DFT results

A sheet of 4H-PbI2 (P63mc) (3 layers) was studied in PBE+D3(BJ), where its ionization potential equals 6.16 eV. Within PBEsol, the (11-20) surface of InGa2AlSb4 (P3m1) (11.0 Å film) is found to have an ionization potential of 4.77 eV. The (10-10) surface of Na2MgPb (P63/mmc) (4.5 Å film) was studied in PBE, where its ionization potential equals 2.65 eV. The (11-20) surface of Ga2AlP3 (P3m1) (7.7 Å film) was studied in HSE06@PBE, where its ionization potential equals 5.94 eV. A (10-10) slab of Ga6AsP2Sb3 (#157) (18.7 Å thick film) was studied in r2SCAN, where its ionization potential equals 4.61 eV. An ultrathin sheet of ZrSn2Se6 (#12) (2-layer-thick film) was studied in PBE+D3(BJ), where its ionization potential equals 5.78 eV. Within HSE03, an ultrathin sheet of CdCl2-type CoCl2 (1 layer thick) is found to have an ionization potential of 8.11 eV. An ultrathin sheet of Ga2TeSe (#156) (2-layer-thick film) was studied in HSE06@PBE (remark: doubtful), where its ionization potential equals 5.20 eV.